Calculated properties

r2SCAN+rVV10 predicts that the reaction Ge-O + H2 → Ge-H + H-O of one molecule with one Ge-O bond in glassy GeO₂ (in the final state of the reaction at Ge in 4-fold O coordination, cleaving a typical 1.76 Å bond to O that linked 2 Ge at an angle of 126°) (remark: a learned potential made the glass; reducing the cations instead may be far more favourable) has a separation between the Ge under attack and the departing O of 3.58 Å, a distance of the molecule's attacking hydrogen atom from the attacked germanium atom of 1.50 Å, a H···H distance (attacking atom of the molecule to transferred atom) of 2.03 Å and a leaving O–transferred H separation of 0.97 Å.